Computed values

compound & symmetry & system & functional & result \\
\hline
BaSrZr$_2$O$_6$ & P4/mmm & P4/mmm-ordered, unlike-pair fraction 33% & DFT (PBEsol) & density 5.817 g/cm³; mean distance to the nearest neighbour 2.242 Å \\
FeCo$_7$ & P4/mmm & - & SevenNet-0 (machine-learned potential) & volume 10.9 Å³ per atom \\